We ran HSE on the point defect Li_{Zn} in BeZnSi2As4 (I-4) and found that its transition level above valence band (0/-1) is 0.05 eV and its transition level below conduction band (0/-1) is 1.71 eV. We ran r2SCAN with HSE06 band edges on the point defect Na_{Cs} in Cs2I4O11 (P2_1/c) (4e Wyckoff site, (x, y, z) = (0.12, 0.25, 0.06)) and found that its transition level above valence band (0/-2) is 2.94 eV and its transition level below conduction band (0/-2) is 1.39 eV. We ran HSE on the point defect Cu_{i} in iridium(III) fluoride (IrF3) (R-3c) and found that its transition level above valence band (+1/0) is 2.34 eV, its transition level below conduction band (+1/0) is 0.89 eV, its transition level above valence band (0/-1) is 2.48 eV and its transition level below conduction band (0/-1) is 0.75 eV. We ran HSE on the point defect Vac_{Te} in CaAl2Te4 (P4/nbm) and found that its transition level above valence band (+2/0) is 0.86 eV and its transition level below conduction band (+2/0) is 1.12 eV. We ran HSE on the point defect Vac_{Cu} in KCuS (Pnma) and found that its transition level above valence band (+1/-1) is 0.91 eV and its transition level below conduction band (+1/-1) is 2.03 eV. When Ga on Zn's site in La3ZnGaSe7 (P63) is calculated with DD-RSH-CAM, the transition level above valence band (+1/0) is 1.33 eV, the transition level below conduction band (+1/0) is 1.36 eV, the transition level above valence band (0/-1) is 1.62 eV and the transition level below conduction band (0/-1) is 1.07 eV. When the C_{As}-Be_{Al} associate in aluminium arsenide (AlAs) is calculated with HSE (remark: Be_Al–C_As(0) may not be converged), the transition level above valence band (0/-1) is 0.11 eV and the transition level below conduction band (0/-1) is 1.98 eV. When the point defect Vac_{As} in PbAs2O6 (P-31m) is calculated with HSE (remark: further charges may be stable), the transition level above valence band (0/-1) is 0.81 eV, the transition level below conduction band (0/-1) is 3.05 eV, the transition level above valence band (-1/-3) is 1.55 eV, the transition level below conduction band (-1/-3) is 2.31 eV, the transition level above valence band (-3/-5) is 1.77 eV and the transition level below conduction band (-3/-5) is 2.09 eV. We ran r2SCAN+rVV10 with HSE06 band edges on Li on Sr's site in Sr2YAlTe5 (Cmc21) (site 4a at 0 0.12 0.36) and found that its transition level above valence band (+1/0) is 0.15 eV, its transition level below conduction band (+1/0) is 1.61 eV, its transition level above valence band (0/-1) is 0.16 eV and its transition level below conduction band (0/-1) is 1.60 eV. We ran r2SCAN with HSE06 band edges on N on O's site in BaGeO3 (P212121) (site 4a at 0.21 0.29 0.95) and found that its transition level above valence band (+2/+1) is 1.13 eV, its transition level below conduction band (+2/+1) is 4.36 eV, its transition level above valence band (+1/0) is 1.64 eV, its transition level below conduction band (+1/0) is 3.85 eV, its transition level above valence band (0/-1) is 2.31 eV and its transition level below conduction band (0/-1) is 3.17 eV. When the point defect Va_{Mg} in columbite-type magnesium metavanadate (Pbcn) is calculated with r2SCAN with HSE06 band edges, the transition level above valence band (+4/+3) is 0.56 eV, the transition level below conduction band (+4/+3) is 3.00 eV, the transition level above valence band (+3/+2) is 0.81 eV, the transition level below conduction band (+3/+2) is 2.75 eV, the transition level above valence band (+2/-2) is 1.24 eV and the transition level below conduction band (+2/-2) is 2.33 eV. We ran HSE on Si on Zr's site in ZrSiO4 (I41/amd) and found that its transition level above valence band (0/-1) is 4.99 eV, its transition level below conduction band (0/-1) is 1.46 eV, its transition level above valence band (-1/-2) is 5.22 eV and its transition level below conduction band (-1/-2) is 1.22 eV.